DD-r2SCAN gives the (Oᵢ + Mg_{Si}) complex in beta-N₄Si₃ (lowest-energy configuration for each charge state) (remark: not checked against measurements) a trap level Et − Ev (2-/-) of 2.27 eV, a pressure coefficient of the energy separation from the VBM up to the (-1/-2) level of -7 meV/GPa and a shift per unit pressure of the (-1/-2) trap depth measured from the conduction band edge, EC − ET of 21 meV/GPa. r2SCAN+rVV10 predicts that iridium cluster (n = 5) on a monolayer WS₂ support (most stable three-dimensional or standing geometry) has a minimum Ir-Ir interatomic distance in the cluster of 2.40 Å, a d_min to surface S of 2.17 Å, a Q_Bader of the cluster of 0.27 e, a cluster-projected net spin moment, Hirshfeld scheme of 2.7 μB and an adhesion energy of the cluster to the support, without cluster relaxation energy (positive = attractive) of 5.23 eV. a collision-limit estimate on CCSD(T)//PBE0-D3(BJ) predicts that the gas-phase reaction InMe2(tBu) → InMe2 + tBu (remark: not checked against measurements) has a log10 of the upper limit to the high-pressure-limit rate constant (s⁻¹) at 200 °C of -5.6, a log10 of the upper limit to the high-pressure-limit rate constant (s⁻¹) at 300 °C of -1.3 and a log10 of the upper limit to the high-pressure-limit rate constant (s⁻¹) at 400 °C of 1.7. HSE06 gives O at an interstitial site in low-density amorphous InGaZnO₄, ρ = 5.24 g cm⁻³ (site forming a peroxide in charge state 0, one O bonded to Zn (2.11 Å) and In (2.21 Å), the other to Ga (1.90 Å) and In (2.25 Å)) (remark: a learned potential made the glass; not checked against measurements, and a related check on crystals missed; a single hole may be bound too weakly; one site in one model) a trap depth Ec − Et (-/0) of 0.77 eV, a trap depth Ec − Et (2-/-) of 1.17 eV, a trap level Et − Ev (-/0) of 1.59 eV and a trap level Et − Ev (2-/-) of 1.19 eV. r2SCAN ΔSCF on r2SCAN+rVV10 geometries gives an F atom (bonded to Si of the surface) of reacted BF3 (split into BF2 (on Si) and F (on Si)) on bare Si(100), with buckled dimers (p(2×2)) (coverage 0.85 per nm²) (remark: not checked against measurements; other products may be lower) a F 1s binding energy minus that of F bonded to B in gaseous BF₃ of -4.19 eV, a F 1s XPS shift due to initial-state effects, relative to B-bound F in BF₃ vapor of -0.90 eV and a F 1s final-state shift (screening part only) vs. B-bonded F in BF₃(g) of -3.29 eV. PBEsol gives LuNi₂Si₂ (space group I4/mmm) (remark: not checked against measurements) a total EPC strength λ of 0.398, an electron–phonon transport coupling parameter λtr for current along a of 0.438, a λtr along the c axis of 0.447 and a logarithmic mean phonon energy, ω_log of 19.7 meV. r2SCAN predicts that an O atom (bonded to 2 Ga and 2 Zn; 2.97 Å from the defect) at an O vacancy holding one H (charge +1; as H on metal; the missing O was bonded to 1 In, 1 Ga and 2 Zn; nearest metals Ga at 1.8 Å, Zn at 1.9 Å, In at 2.4 Å, Zn at 2.6 Å and Ga at 3.6 Å) in amorphous In-Ga-Zn oxide (In:Ga:Zn = 1:3:2) (remark: not checked against measurements; a learned potential made the glass; without the cell's charged background, about 0.2 eV higher per unit of positive charge; with the core hole its sign may differ) has an initial-state contribution to the O 1s binding energy shift from the average over O atoms in the defect-free film of 0.65 eV and an initial-state O 1s core-level binding energy shift relative to the same atom in the defect-free structure of -0.10 eV. HISS gives the point defect Cr_{Ga} in monoclinic Ga₂O₃ (Ga site, CN = 6 (O), d_avg = 2.00 Å, M = 2 μB (q = +1), 3 μB (q = 0)) (remark: such values missed their lab check) a photoluminescence linewidth at 0 K for recombination of a conduction-band electron with the defect in charge state +1 of 0.63 eV. rev-vdW-DF2//r2SCAN+rVV10 gives the reaction N-H* + HfCl4 → N-HfCl3* + HCl (first ligand exchange) on α-cristobalite SiO2(101) with 4.9 NH2 per nm² (1.63 nm² cell) (remark: not checked against measurements; the surface is metastable, as it has a lower form) an E_ads before reaction (negative = bound) of -1.43 eV, a ΔE_rxn from the separated reactants to the separated products of -0.07 eV, a reaction energy from separated reactants to adsorbed products, before desorption of -0.36 eV and an E_des (product) of 0.28 eV. LAK with a full core hole on r2SCAN geometries gives an O atom (neighbours Zn at 1.95 Å (which has 5 O), Zn at 1.96 Å (4 O), Zn at 2.07 Å (4 O), In at 2.20 Å (4 O); 3.38 Å from the defect) at an O vacancy (charge 0; the missing O was bonded to 2 In and 2 Zn; nearest metals Zn at 1.7 Å, In at 1.7 Å, In at 2.3 Å, Zn at 3.0 Å and Ga at 3.5 Å) in amorphous phase of In-Ga-Zn-O with 1:1:2 cation stoichiometry (broadened by 1 eV, energy scale aligned to the experimental peak of ZnO) (remark: such values missed their lab check; a learned potential made the glass; the structure isn't a minimum in HSE06) an O K-edge XANES onset energy at σ = 0.25 Mb of 531.92 eV, a spectral centroid Ec of the oxygen K-edge absorption in the range 528 to 548 eV of 538.59 eV, an O K-edge NEXAFS peak position (1st of 3) of 534.7 eV, an E_peak (O K-edge XAS, 2nd of 3 peaks) of 538.3 eV and an O K-edge XANES peak position (peak 3 of 3) of 545.4 eV. r2SCAN+rVV10 gives the etch step *MoCl + *Cl → MoCl2(g) (the Mo is an adatom, and takes Cl from the terrace) on Mo(110) with a terrace Cl coverage of 3.6 nm⁻² (cell area 1.12 nm²) (remark: the open-shell product is less sure) a ZPE correction to ΔEr to the separated products of -0.05 eV. r2SCAN + T-matrix and Boltzmann transport gives the point defect O_{N} in wurtzite InN (charge state +1, free-carrier scattering neglected, directionally averaged) (remark: this method missed its lab check on dopants that give free carriers; the defect's scattering is probably a little low) a κL at 300 K with 1 × 10¹⁷ defects/cm³ of 118 W/mK, a lattice thermal conductivity at 300 K for a defect concentration of 1 × 10¹⁸ cm⁻³ of 117 W/mK, a lattice thermal conductivity κl (300 K, 1e19 defects/cm³) of 115 W/mK, a 300 K lattice thermal conductivity at a defect density of 1E20 cm-3 of 97.7 W/mK and a κL at 300 K with 1 × 10²¹ defects/cm³ of 53.5 W/mK.